DFT results

compound  symmetry  system  theory  computed smallest direct gap [eV]
monoclinic SiH₃F (silyl fluoride)  P2₁/c, No. 14  strained +2.25% in shear between [001] and [010]  TASK  8.748